First-principles data

Formula	Space group	Case	Method	Remark	Result
a single Ru adatom at an A step (with a square microfacet), with Cu in every third site of its edge, of Ru(0001)	-	-	r2SCAN+rVV10	this method missed its lab check on barriers; the slab's magnetism may be an artefact; the added element's arrangement is assumed	hopping barrier along the step's foot 1.337 eV; barrier for descending the step by a hop, from its upper edge 0.867 eV; barrier for descending the step by exchange, from its upper edge 0.425 eV
gas-phase dissociation TiCl3(StBu)⁻ → TiCl2(StBu)⁻ + Cl	-	-	ωB97M-V//ωB97X-D3(BJ)	not checked against measurements; far from the other functionals	dissociation energy at 0 K 4.72 eV
Si–C bond hydrolysis of the low-k SiCOH model cluster Si(OH)F2-CH3 in liquid water	-	3 further explicit waters, in pure water, associative path	ωB97M-V/C-PCM//B3LYP-D4	this method missed its lab check	Gibbs energy of the reactant complex relative to the separated reactants (25 °C) 18.9 kJ/mol; Gibbs energy of the first transition state relative to the separated reactants (Si-O forms, 25 °C) 43.5 kJ/mol; Gibbs energy of the intermediate relative to the separated reactants (adduct, 25 °C) 40.9 kJ/mol; Gibbs energy of the second transition state relative to the separated reactants (Si-C breaks and 2 H transfers, 25 °C) 174.2 kJ/mol; Gibbs energy of the product complex relative to the separated reactants (25 °C) -72.7 kJ/mol
clean Mo(110) surface	-	reaction Mo(NtBu)2(NMe2)2 → Mo(NtBu)(NMe2)2* + NtBu* (Mo(NtBu)2(NMe2)2 = bis(tert-butylimido)bis(dimethylamido)molybdenum) at a full inhibitor layer of acetic acid (bound by AcOH → C2H3O* + O* + ½ H2; 3.9 per nm²), 1.54 nm² cell	rev-vdW-DF2//r2SCAN+rVV10	not checked against measurements; an unconfirmed saddle; the inhibitors move aside, over an unknown barrier	transition-state energy (relative to the separated reactants) 0.91 eV; activation barrier (from the adsorbed state) 1.74 eV; shift of the transition-state energy by the inhibitor (inhibited less uninhibited surface, each at its best site) 5.11 eV
single Cd atom on a pristine 2D InSe sheet, one monolayer thick and freestanding	-	-	r2SCAN+rVV10	this method missed its lab check	binding energy (at its deepest site, against the free atom, positive if bound) 0.19 eV; energy relative to the free atom (at the transition state for passing through) 1.43 eV; energy relative to bulk Cd (at its deepest site) 1.13 eV; energy relative to bulk Cd (at the transition state for passing through) 2.76 eV
low-density amorphous structure of InGaZnO4 at 4.75 grams per cubic centimetre	-	11 non-hydroxyl O atoms (those within 4 Å of the defect) at interstitial H (charge -1; as a hydroxyl; nearest metals In at 2.6 Å, Zn at 2.7 Å, In at 2.7 Å, Ga at 3.0 Å and Ga at 3.1 Å)	r2SCAN	not checked against measurements; a learned potential made the glass; metals trap two of the electrons, and in HSE06 such forms are almost never as stable as charge +1; without the cell's charged background, about 0.2 eV higher per unit of positive charge	mean initial-state O 1s binding-energy shift (relative to the same atoms without the defect) -0.13 eV
amorphous HfO2	-	reaction Hf-O + H2O → Hf-OH + H-O of one molecule with one Hf-O bond, at one 2.2 Å bond picked as typical, with the attacked Hf bonded to 6 O, and the leaving O to 4 Hf at angles of 99°, 102° and 105° to the bond	r2SCAN+rVV10	barely checked against measurements; a learned potential made the glass; other bonds change too; probably about 0.2 eV too low, to judge by coupled cluster on molecules; the search is unsure in glasses with a metal; includes the molecule's move from another atom, where it may react more easily; the attacked bond doesn't fully break; a higher saddle may lie on the way	activation barrier (from the molecule's lowest state beside the bond) 3.01 eV
Al(CH3)2F on Al-terminated γ-TiAl(110)	-	-	detailed balance with unit sticking on r2SCAN+rVV10//rev-vdW-DF2	the same calculation in rev-vdW-DF2 missed its lab check on binding energies; the slab's lower magnetic state isn't used	log10 of the desorption rate constant in s⁻¹ (200 °C) 1.1; log10 of the desorption rate constant in s⁻¹ (300 °C) 4.1; log10 of the desorption rate constant in s⁻¹ (400 °C) 6.1
amorphous In-Zn-O with In:Zn = 1:3	-	O atom (neighbours Zn at 1.94 Å (which has 3 O), Zn at 2.07 Å (4 O), In at 2.12 Å (5 O), In at 2.22 Å (6 O); 2.93 Å from the defect) at an O vacancy (charge +1; the missing O was bonded to 1 In and 3 Zn; nearest metals Zn at 1.8 Å, Zn at 2.0 Å, Zn at 2.4 Å, In at 2.6 Å and Zn at 3.1 Å)	HSE06 on r2SCAN geometries	not checked against measurements; a learned potential made the glass; it may ionize in a larger cell; this form is never the stable one in HSE06	isotropic ¹⁷O hyperfine coupling -47.0 MHz; principal ¹⁷O hyperfine value (smallest in size) -40.8 MHz; principal ¹⁷O hyperfine value (middle in size) -40.8 MHz; principal ¹⁷O hyperfine value (largest in size) -59.4 MHz
reaction NiCp2* → Ni(cyclo[CCHCHCHCH])(Cp)* + H* on Ni/Si-terminated NiSi(111) precovered with 2.6 Si per nm²	-	1.54 nm² cell	rev-vdW-DF2	-	C-H distance in the transition state (breaking bond) 1.59 Å; magnitude of the transition state's imaginary frequency (rigid slab) 921 cm-1; net Bader charge on the adsorbate in the transition state -0.67 e; zero-point correction to the forward barrier -0.21 eV
ruthenium monoaluminide	Pm-3m, cubic	S bound to the Ru vacancy, S next to 7 Ru and 4 Al, one Al atom moved from its own site to a site of Ru	RPBE on rescaled r2SCAN geometries	not checked against measurements	binding energy of interstitial S to the vacancy (positive if they attract, without zero-point energy) 2.90 eV; binding energy of interstitial S to the vacancy (positive if they attract, with zero-point energy from r2SCAN) 2.93 eV
gas-phase reaction SnMe3(tBu) → SnMe3 + tBu	-	-	a collision-limit estimate on r2SCAN-D4//PBE0-D3(BJ)	not checked against measurements	log10 of an upper bound on the high-pressure rate constant in s⁻¹ (200 °C) -3.7; log10 of an upper bound on the high-pressure rate constant in s⁻¹ (300 °C) 0.5; log10 of an upper bound on the high-pressure rate constant in s⁻¹ (400 °C) 3.4
surface reaction Ta(CH3O)2(NH3)(ads) → Ta(CH3OH)(CH3O)(NH2)(ads) on N-terminated ε-TaN(10-11)	-	-	harmonic transition-state theory on RPBE//rev-vdW-DF2	-	log10 of the forward rate constant in s⁻¹ (200 °C) 0.6; log10 of the forward rate constant in s⁻¹ (300 °C) 2.7; log10 of the forward rate constant in s⁻¹ (400 °C) 4.2; log10 of the backward rate constant in s⁻¹ (300 °C) 6.2
wurtzite GaN with Li on 4.17% of the cation sites and Nb on 4.17% of the cation sites	-	stress-free, one quasi-random Ga44Li2Nb2N48 cell, single domain	PBEsol	not checked against measurements	piezoelectric constant e33 0.84 C/m²; piezoelectric constant e31 -0.40 C/m²; piezoelectric constant e15 -0.26 C/m²; piezoelectric constant e31,f of a clamped film -0.64 C/m²
F on O's site in amorphous In-Ga oxide (In:Ga = 2:1)	-	mean over 3 sites with 2 In + 2 Ga around the replaced O	HSE06	a learned potential made the glass; not checked against measurements; the sites that gave a value needn't be typical	reaction energy of filling the O vacancy (negative if favourable) (from ½F2, charge 0 when empty and +1 when filled, Fermi level at the conduction band minimum) -4.56 eV
gas-phase dissociation CF3CHFCHF2⁻ (much stretched) → CF3CHFCHF + F⁻	-	parent molecule: 1,1,1,2,3,3-hexafluoropropane	ωB97M-V//ωB97X-D3(BJ)	not checked against measurements	dissociation energy at 0 K 1.71 eV